{"compound": "CeCu2Zn3", "space_group": "P6/mmm", "method": "DFT (r2SCAN)", "magnetization M [μ_B/atom]": 0.00}
{"compound": "Ag2NdZn3", "space_group": "P6/mmm", "method": "DFT (r2SCAN)", "remark": "4f moments left out", "magnetization M [μ_B/atom]": 0.00}
{"compound": "FeO8P2Zn2", "space_group": "P-3", "method": "r²SCAN+U", "remark": "the magnetic order is undecided", "magnetization M [μ_B/atom]": 0.31}
{"compound": "Ga5Ni2Y", "space_group": "Immm", "method": "DFT (r2SCAN)", "magnetization M [μ_B/atom]": 0.00}
{"compound": "Al4Fe3Mn2", "space_group": "P1", "method": "DFT (r2SCAN)", "magnetization M [μ_B/atom]": 0.00}
{"compound": "Pd(IO3)2 (palladium iodate)", "space_group": "Pbca", "method": "r²SCAN+rVV10", "magnetization M [μ_B/atom]": 0.00}
{"compound": "Sr2Ni9Sn", "space_group": "Cmmm", "method": "DFT (r2SCAN)", "remark": "the magnetic order is undecided", "magnetization M [μ_B/atom]": 0.25}
{"compound": "Sb2Se", "space_group": "P-3m1", "method": "r²SCAN+rVV10", "magnetization M [μ_B/atom]": 0.00}
{"compound": "GdH2Cl", "space_group": "R-3m", "method": "r²SCAN+rVV10", "magnetization M [μ_B/atom]": 0.00}
{"compound": "Tl2Se (thallous selenide)", "space_group": "P-3m1", "method": "rev-vdW-DF2", "magnetization M [μ_B/atom]": 0.00}
{"compound": "Cu2Ga2S3Se", "space_group": "C2", "method": "hybrid DFT (HSE06)", "magnetization M [μ_B/atom]": 0.00}
{"compound": "LaCu3Al2", "space_group": "Cmmm", "method": "DFT (r2SCAN)", "magnetization M [μ_B/atom]": 0.00}
{"compound": "Ag2Ca3Sn", "space_group": "P-3m1", "method": "DFT (r2SCAN)", "magnetization M [μ_B/atom]": 0.00}
{"compound": "GeO8Sn3", "space_group": "Immm", "method": "hybrid DFT (HSE06)", "magnetization M [μ_B/atom]": 0.00}
{"compound": "Ac2LiO6Ta", "space_group": "P21/c", "method": "DFT (r2SCAN)", "magnetization M [μ_B/atom]": 0.00}
{"compound": "CaHf4O32Sr23", "space_group": "Cmmm", "method": "r²SCAN0", "magnetization M [μ_B/atom]": 0.00}
{"compound": "CLa", "space_group": "I4/mmm", "method": "DFT (r2SCAN)", "magnetization M [μ_B/atom]": 0.48}
{"compound": "Gd12Nb3O28V", "space_group": "C2/m", "method": "DFT (r2SCAN)", "remark": "the magnetic order is undecided", "magnetization M [μ_B/atom]": 0.00}
{"compound": "SSeTi", "space_group": "P21/m", "method": "r²SCAN+D4", "magnetization M [μ_B/atom]": 0.00}
{"compound": "TaTe5", "space_group": "Cmcm", "method": "DFT (r2SCAN)", "magnetization M [μ_B/atom]": 0.00}
{"compound": "Sc5Si2Te2", "space_group": "Cmce", "method": "DFT (r2SCAN)", "magnetization M [μ_B/atom]": 0.22}
{"compound": "Ga20O48RuSc11", "space_group": "F222", "method": "DFT (r2SCAN)", "remark": "the magnetic order is undecided", "magnetization M [μ_B/atom]": 0.06}
{"compound": "Pd5Au5In2", "space_group": "C2/m", "method": "DFT (r2SCAN)", "magnetization M [μ_B/atom]": 0.00}
{"compound": "Al3Mn4", "space_group": "C2/m", "method": "DFT (r2SCAN)", "magnetization M [μ_B/atom]": 0.00}
{"compound": "CrOCl (chromium(III) oxychloride)", "space_group": "Pmmn", "method": "r²SCAN+U+rVV10", "remark": "the magnetic order is undecided", "magnetization M [μ_B/atom]": 1.00}
{"compound": "GaIrO6Sr2", "space_group": "C2/m", "method": "DFT (r2SCAN)", "remark": "the magnetic order is undecided", "magnetization M [μ_B/atom]": 0.20}
{"compound": "GaO9V3", "space_group": "C2/c", "method": "r²SCAN+U", "magnetization M [μ_B/atom]": 0.00}
{"compound": "GeLiRh", "space_group": "P4/nmm", "method": "DFT (r2SCAN)", "magnetization M [μ_B/atom]": 0.00}
{"compound": "F32Hg7Rb16Ti", "space_group": "P4/mmm", "method": "r²SCAN0", "magnetization M [μ_B/atom]": 0.00}
{"compound": "Co4FeSi2Ti", "space_group": "P4/mmm", "method": "DFT (r2SCAN)", "magnetization M [μ_B/atom]": 1.00}
{"compound": "CrPd5PtTe2", "space_group": "I4mm", "method": "DFT (r2SCAN)", "magnetization M [μ_B/atom]": 0.00}
{"compound": "AlDyGa", "space_group": "P-6m2", "method": "DFT (r2SCAN)", "remark": "4f moments left out", "magnetization M [μ_B/atom]": 0.00}